DFT results

Crystal	Space group	Case	Theory	Volume [Å³/atom]
molybdenum monoarsenide	P-6m2, #187	uniaxial strain ∥ [0001]: -1%	rSCAN	16.1